Calculated properties

At the r²SCAN+rVV10 level, Ta$_{2}$RuNiSn$_{2}$ (#122) shows a calculated minimum vertical band gap of 0.727 eV.
At the DFT (r2SCAN) level, MnPdCuGe$_{2}$ (#119) (remark: without LO-TO splitting) shows a highest phonon wavenumber at q = 0 (without LO–TO splitting) of 311 1/cm.
At the r²SCANh level, c-Na$_{3}$SbS$_{4}$ shows a calculated band-gap energy of 3.17 eV.
According to DFT (r2SCAN), Be$_{3}$Hg$_{2}$ZnS$_{6}$ (#156) (remark: without LO-TO splitting) has a highest phonon wavenumber at q = 0 (without LO–TO splitting) of 647 1/cm.
According to DFT (PBEsol), RuGe$_{2}$ (#58) has a lowest zone-centre optic mode frequency (negative when imaginary) of -77.25 1/cm.
According to DFT (r2SCAN), A15 V$_{3}$Ga (-1.5% (001) biaxial strain) has a volume per atom of 13.3 A^3/atom.
At the PET-OMAD-S (machine-learned potential) level, LaNbS$_{4}$ (#88) shows a volume per atom of 24.2 A^3/atom.
At the hybrid DFT (HSE06) level, Rh$_{2}$MgIn (#123) (remark: without LO-TO splitting) shows a highest phonon wavenumber at q = 0 (without LO–TO splitting) of 313 1/cm.
At the MACE-MPA-0 (machine-learned potential) level, Nb$_{2}$AuC (#166) shows a bulk elastic modulus of 134 GPa.
At the DFT (PBEsol) level, Zr3Rh2AuAl3 (P-62m) (remark: without LO-TO splitting) shows a highest phonon wavenumber at q = 0 (without LO–TO splitting) of 332 1/cm.
At the optB88-vdW level, In$_{2}$Ti$_{2}$O$_{7}$ (#12) (-3% (001) biaxial strain) shows a calculated band-gap energy of 3.02 eV.
At the DFT (r2SCAN) level, HfVGe$_{4}$ (#12) shows a crystal density of 8.845 g cm⁻³, a mean nearest-neighbour distance of 2.694 angstrom, a unit cell dimension a of 9.093 angstrom, a cell parameter along the b axis of 3.355 angstrom, a lattice parameter c of 6.873 angstrom and an angle between the a and c axes of the conventional cell of 111.4 deg.